Simulation summary

With r2SCAN, we obtain for Zr6In2ON (space group I4/mmm, #139) a size of the O NMR quadrupolar coupling CQ of 2.17 MHz, a highest ν_NQR(O) of 0.650 MHz, a N-site Vzz of 2.96 ×10²¹ V/m², a N-site field-gradient asymmetry parameter of 0.00, a size of the N NMR quadrupolar coupling CQ of 1.46 MHz and a highest ν_NQR(N) of 1.10 MHz.

Calculations on CuInMo2O8 (space group C2/c, #15) with r2SCAN yield a size of the In NMR quadrupolar coupling CQ of 92.6 MHz, a highest ν_NQR(In) of 14.9 MHz, a Mo-site Vzz of 7.54 ×10²¹ V/m², a Mo-site field-gradient asymmetry parameter of 0.88, a size of the Mo NMR quadrupolar coupling CQ of 4.01 MHz and a highest ν_NQR(Mo) of 1.08 MHz.

With r²SCAN+rVV10, we obtain for C7H9Cl3GaN (space group P-1) a size of the Ga NMR quadrupolar coupling CQ of 4.22 MHz and a highest ν_NQR(Ga) of 2.15 MHz.

Calculations on Cs4RbK3Br8 (space group R-3m) with r²SCAN+rVV10 yield a size of the K NMR quadrupolar coupling CQ of 0.716 MHz and a highest ν_NQR(K) of 0.366 MHz.

Calculations on VCr5Ge2 (space group P-4m2, #115) with r2SCAN yield a size of the Ge NMR quadrupolar coupling CQ of 3.85 MHz and a highest ν_NQR(Ge) of 0.623 MHz.

With r2SCAN, we obtain for Ca2Pd3CuSb4 (space group P-4m2) a size of the Cu NMR quadrupolar coupling CQ of 1.44 MHz and a highest ν_NQR(Cu) of 0.718 MHz.

With r2SCAN, we obtain for Sc2PdPt2Zn (space group Ibam, #72) a size of the Pd NMR quadrupolar coupling CQ of 53.8 MHz, a highest ν_NQR(Pd) of 16.0 MHz, a Zn-site Vzz of 2.80 ×10²¹ V/m², a Zn-site field-gradient asymmetry parameter of 0.41, a size of the Zn NMR quadrupolar coupling CQ of 8.27 MHz and a highest ν_NQR(Zn) of 2.41 MHz.

Calculations on Na2ZnPt2O6 (space group C2/m) with r2SCAN yield a size of the Zn NMR quadrupolar coupling CQ of 13.6 MHz and a highest ν_NQR(Zn) of 3.77 MHz.

Calculations on Rb2Sc2NpS6 (space group C2/m, #12) with r²SCAN+rVV10 yield a size of the Sc NMR quadrupolar coupling CQ of 2.53 MHz and a highest ν_NQR(Sc) of 0.540 MHz.

Calculations on ZnCr2TiO6 (space group R3, #146) with r²SCAN+U yield a size of the Ti NMR quadrupolar coupling CQ of 21.2 MHz and a highest ν_NQR(Ti) of 4.55 MHz.

With r2SCAN, we obtain for YbCuBi (space group P63mc) a size of the Bi NMR quadrupolar coupling CQ of 33.2 MHz and a highest ν_NQR(Bi) of 5.53 MHz.

Calculations on HfTaC (space group Pnma, #62) with r2SCAN yield a size of the Ta NMR quadrupolar coupling CQ of 458 MHz, a highest ν_NQR(Ta) of 98.1 MHz, a C-site Vzz of -0.31 ×10²¹ V/m² and a C-site field-gradient asymmetry parameter of 0.39.

With r2SCAN, we obtain for Ba2Pt3CuGe4 (space group P-4m2, #115) a size of the Cu NMR quadrupolar coupling CQ of 7.88 MHz and a highest ν_NQR(Cu) of 3.94 MHz.

With r2SCAN, we obtain for scheelite-type RbRuO4 a size of the Ru NMR quadrupolar coupling CQ of 148 MHz, a highest ν_NQR(Ru) of 44.3 MHz, an O-site Vzz of 7.72 ×10²¹ V/m², an O-site field-gradient asymmetry parameter of 0.96, a size of the O NMR quadrupolar coupling CQ of 4.78 MHz and a highest ν_NQR(O) of 1.27 MHz.

Calculations on NiV2O4(SeO3)2 (space group P-1) with r²SCAN+U yield a size of the V NMR quadrupolar coupling CQ of 6.06 MHz, a highest ν_NQR(V) of 1.21 MHz, a Se-site Vzz of -38.1 ×10²¹ V/m² and a Se-site field-gradient asymmetry parameter of 0.24.

Calculations on LaCoRuGe2 (space group I-4m2) with r2SCAN yield a size of the Co NMR quadrupolar coupling CQ of 22.0 MHz, a highest ν_NQR(Co) of 4.72 MHz, a Ru-site Vzz of -0.89 ×10²¹ V/m², a Ru-site field-gradient asymmetry parameter of 0.00, a size of the Ru NMR quadrupolar coupling CQ of 9.91 MHz and a highest ν_NQR(Ru) of 2.97 MHz.